Computed values

At the GAM level, the (110) face of tetragonal Ta$_3$WMo$_2$ in #123 (slab thickness = 6.8 Å) shows a work function Φ of 4.57 eV.
According to r2SCAN+rVV10, a neutral F vacancy (next to 1 V) in Na2NiVF7 in Imma (44-atom cell, from the pure elements) (remark: not the ground state; doubtful: it includes the strain energy of another functional's geometry) has an E$_f$ of 5.45 eV.